Within r2SCAN+rVV10, BiPd2Te2 in P63/mmc is found to have a ħω_p (intraband, unscreened) of 4.67 eV, a minimum unscreened ħω_p over polarizations of 4.49 eV, a lowest plasmon frequency of 16.70 eV, a plasmonic quality factor −ε$_1$/ε$_2$ at 633 nm of 0.50, a solar absorptance α$_s$ (opaque) of 30 % and a visible transmittance T$_{vis}$ at a film thickness of 10 nm of 25 %.
Within r²SCAN, Pd4Pt in R-3m is found to have an average partial charge on palladium by Bader partitioning of 0.03 e and an average partial charge on platinum by Bader partitioning of -0.11 e.
Cs$_2$RbYF$_6$ in P-1 was studied in HSE, where its calculated VBM–CBM gap equals 8.45 eV.
Within r²SCAN, TiNbCr in Imma is found to have a smallest chromium–chromium separation d$_{min}$ of 2.54 Å, a shortest Nb–Cr bond length of 2.59 Å and a shortest Ti–Cr bond length of 2.98 Å.
Within r²SCAN, Pd$_8$InTe$_2$ in C2/m is found to have an elastic stiffness constant C$_{11}$ of 114 GPa, an elastic stiffness constant C$_{12}$ of 93.8 GPa, an elastic stiffness constant C$_{13}$ of 89.4 GPa, an elastic stiffness constant C$_{22}$ of 162 GPa, an elastic stiffness constant C$_{23}$ of 129 GPa and an elastic stiffness constant C$_{33}$ of 218 GPa.
Within r²SCAN, CaLa$_4$Zn in P4/mmm (remark: metallic, and in good metals electrons carry most of the heat) is found to have a K/G of 1.56, a longitudinal sound velocity v$_L$ of 3.05 km s⁻¹, a v$_t$ of 1.79 km s⁻¹, an average sound speed v$_{avg}$ of 1.99 km s⁻¹, a Debye temperature of 180 K and a κ$_{min}$ of 0.34 W m⁻¹ K⁻¹.
CuPuBr$_6$ in C2/m was studied in r2SCAN+rVV10, where its magnitude of the Cu spin magnetic moment with spin-orbit coupling equals 0.49 Bohr magnetons, its magnitude of the Pu spin magnetic moment with spin-orbit coupling equals 3.87 Bohr magnetons and its total spin mag. moment incl. SO coupling equals 2.89 μB per formula unit.
KGd$_2$CuSe$_4$ in Cmcm was studied in r2SCAN+rVV10, where its splitting between the top valence band and the next same-spin band equals 0.07 eV.
Within r²SCAN, Zr$_2$B in R-3m is found to have a smallest boron–boron separation d$_{min}$ of 1.85 Å, a shortest Zr–B bond length of 2.52 Å and a smallest zirconium–zirconium separation d$_{min}$ of 3.14 Å.
Within r²SCAN, Sc$_6$Ag$_5$Zn in Immm is found to have an average QTAIM atomic volume of Sc of 12.2 Å3, an average QTAIM atomic volume of Ag of 27.7 Å3 and an average QTAIM atomic volume of Zn of 24.8 Å3.
Ba$_3$BiO$_3$Cl$_3$ in Pnma was studied in r2SCAN+rVV10, where its m$_h$* along a equals 6.9 mₑ, its m*$_h$,b equals 22 mₑ and its c-axis hole effective mass equals 39 mₑ.
Within r²SCAN, Ag$_5$In$_3$ in Cmmm is found to have a ΔE$_f$ of -0.02 eV atom⁻¹.